Calculated properties

We ran r2SCAN+U+rVV10 on trigonal Br6CrSc (P-31c) and found that its ΔE to next VB (same spin) is 0.00 eV.

We ran r2SCAN on KNa2FeH6 (P-1) and found that its ΔE to next VB (same spin) is 0.04 eV.

We ran r2SCAN on triclinic AsBiCuO5 (P-1) and found that its ΔE to next VB (same spin) is 0.05 eV.

We ran r2SCAN on rhombohedral CaMnSe2 (R-3m) and found that its ΔE to next VB (same spin) is 0.00 eV.

We ran r2SCAN+U on La2FeInO6 (P21/c) and found that its ΔE to next VB (same spin) is 0.16 eV.

We ran r2SCAN on tetragonal Cs2CuF6 (I4/mmm) and found that its ΔE to next VB (same spin) is 0.81 eV and its energy offset to the valence-band maximum of the other spin channel is 0.75 eV.

When triclinic BaBi15O48Ti12 (P1) is calculated with r2SCAN, the ΔE to next VB (same spin) is 0.02 eV.

When monoclinic Bi2F8Fe (C2/m) is calculated with r2SCAN+U+rVV10, the ΔE to next VB (same spin) is 1.77 eV.